compound & case & functional & result \\
\hline
activated complex in the gas-phase protolytic reaction between B(CH3)3 and CH3OH that yields B(CH3)2(OCH3) and CH4 & singlet path & ωB97X-D3(BJ) & forming H–C bond length 1.39 angstrom; Mayer bond order of the forming H-C bond 0.41 \\
the reactant complex of the gas-phase protolysis B(CH3)3 + CH3CH2OH → B(CH3)2(OCH2CH3) + CH4 & singlet & ωB97X-D3(BJ) & distance between the H and C atoms that become bonded in the reaction 2.58 angstrom; H-C MBO (bond formed on reaction) 0.00 \\
transition state of the gas-phase protolysis Ru(CH2CHCH2)2(cod) + HI → Ru(CH2CHCH2)(cod)I + CH3CHCH2 & singlet path, step 1 of 2; cod: 1,5-cyclooctadiene & ωB97X-D3(BJ) & distance between the H and C atoms that become bonded in the reaction 1.48 angstrom; H-C MBO (bond formed on reaction) 0.31 \\
the transition state of the gas-phase protolysis Nb(CH3)3Cl2 + CH3OH → Nb(CH3O)(CH3)2Cl2 + CH4 & singlet path & ωB97X-D3(BJ) & forming H–C bond length 1.46 angstrom; Mayer bond order of the forming H-C bond 0.35 \\